Simulation summary

rhombohedral MgLiH3 [R3c] (+0.75% shear strain between [11-20] and [1-100]) was studied in M08-SO, where its calculated band gap equals 7.7 eV. Within r2SCAN, tetragonal IrLaP [I41md] is found to have an energy of formation of -1.3 eV per atom. Within GFN1-xTB (tight binding), rhombohedral Ga2InBP4 [R3m] is found to have a lowest optical phonon at the zone centre (negative if imaginary) of 43.78 cm⁻¹. Within HSE12, orthorhombic Ag3Sb [Pmmn] (remark: without LO-TO splitting) is found to have a top optical phonon of 135 cm⁻¹. Within HSE12s, Ta3In [P4/mmm] is found to have a bulk modulus of 173 GPa. Within PBEsol, Sc2Al [I4/mmm] is found to have a density of states within about 0.2 eV of the Fermi level of 0.960 states/eV per atom, a mean Fermi velocity of 2.541 10⁵ m/s, a Drude plasma energy (mean over directions) of 3.150 eV, a Drude plasma energy (in the basal plane) of 3.398 eV, a Drude plasma energy (along c) of 2.584 eV and a resistivity times mean free path, ρλ (mean over directions) of 15.62 10⁻¹⁶ Ω m². Within PBEsol, ScCu2AlO4 [P-3m1] (remark: doubtful) is found to have a mean lattice thermal conductivity at 300 K of 14.02 W/(m K), a lattice thermal conductivity along the c axis at 300 K of 19.49 W/(m K) and a mean lattice thermal conductivity at 300 K with a single isotope of each element of 14.17 W/(m K). Within PET-OMAD-S (machine-learned potential), InAlBi2 [P-4m2] (on the lattice of InAlSb2) (remark: without LO-TO splitting) is found to have a top optical phonon of 312 cm⁻¹.